Computed values

At the DFT-LDA level, the (311) surface of Al (space group Fm-3m) (10.9 Å film) shows an electronic DOS in a window of about ±0.2 eV centered on the Fermi energy of 0.440 states/eV per atom.